DFT results

BCHf2 (space group Cmcm)
functional: DFT-r2SCAN
reflectivity for light of wavelength 450 nm: 41 %
reflectivity for light of wavelength 550 nm: 45 %
reflectivity for light of wavelength 633 nm: 44 %
reflectivity for light of wavelength 650 nm: 44 %

Bi2Ge2InPt7 (space group I4/mmm)
functional: DFT-r2SCAN
reflectivity for light of wavelength 450 nm: 61 %
reflectivity for light of wavelength 550 nm: 63 %
reflectivity for light of wavelength 633 nm: 59 %
reflectivity for light of wavelength 650 nm: 59 %

ScTaRu (space group Cmcm)
functional: DFT-r2SCAN
reflectivity for light of wavelength 450 nm: 53 %
reflectivity for light of wavelength 550 nm: 58 %
reflectivity for light of wavelength 633 nm: 58 %
reflectivity for light of wavelength 650 nm: 56 %

Sr2Ir3AgSb4 (space group P-4m2)
functional: DFT-r2SCAN
reflectivity for light of wavelength 450 nm: 34 %
reflectivity for light of wavelength 550 nm: 41 %
reflectivity for light of wavelength 633 nm: 49 %
reflectivity for light of wavelength 650 nm: 51 %